Calculated properties

Calculations on the (110) surface of Sr3Zn2Sn4 (C2/m) (8.7 Å film) with HISS yield a work function of 3.31 eV.

With hybrid DFT (HSE06), we obtain for AgPd₄ (001) (Immm, No. 71) (film thickness 20.8 Å) a work function of 5.07 eV.

With DFT (r2SCAN), we obtain for Mn₃Ni₂ (101) (P4/mmm, No. 123) (film thickness 10.8 Å) a work function of 3.76 eV.

Calculations on a thin film exposing the (11-20) face of B₄ScV (approximately 8 Å thick, with Lu on the outermost Sc sites) with MS1 yield a work function of 4.14 eV.

With DFT (PBEsol), we obtain for CoNi₃Pd₄ (11-20) (P3m1, No. 156) (film thickness 5.3 Å) a work function of 4.88 eV.

Calculations on the (110) surface of Zr2Pt2GaBi (I-42d) (4.5 Å film) with DFT (r2SCAN) yield a work function of 3.85 eV.

Calculations on the (110) surface of Ca3Mg2Ag (P4/mmm) (10.5 Å film) with DFT (r2SCAN) yield a work function of 2.98 eV.

Calculations on MnW₄ (100) (I4/m, No. 87) (film thickness 6.9 Å) with r2SCAN+rVV10 yield a work function of 4.24 eV.

Calculations on AgRuScY (110) (P4mm, No. 99) (film thickness 7.0 Å) with DFT (PBEsol) yield a work function of 3.71 eV.

With DFT (r2SCAN), we obtain for Hf₂N₄NbV (010) (Cm, No. 8) (film thickness 7.8 Å) a work function of 3.55 eV.

Calculations on the (010) surface of TaRuSi (Pnma) (5.8 Å film) with hybrid DFT (HSE06) yield a work function of 4.68 eV.

Calculations on the (110) surface of LiTaIrAl (F-43m) (15.1 Å film) with EV93 yield a work function of 3.34 eV.

Calculations on BiC₃Ti₄ (11-20) (R-3m, No. 166) (film thickness 4.7 Å) with DFT (PBEsol) yield a work function of 3.93 eV.

Calculations on the (10-10) surface of Ti2Si (P-62m) (5.9 Å film) with hybrid DFT (HSE06) yield a work function of 3.98 eV.

Calculations on a sheet of Sc2PTe2 (R-3m) (2 layers) with rVV10 yield a work function of 5.57 eV.

With DFT (r2SCAN), we obtain for GeSi₅VW₂ (100) (Fmm2, No. 42) (film thickness 4.5 Å) a work function of 4.45 eV.